Calculated properties

HSE06+D3 run on trigonal Cd2Al2Se3Te2 [#164], -3% biaxial strain in the (0001) plane finished: theoretical smallest direct gap = 1.772 eV, energy relative to the unstrained cell = 16.71 meV/atom, mean in-plane stress, positive in tension = -3.288 GPa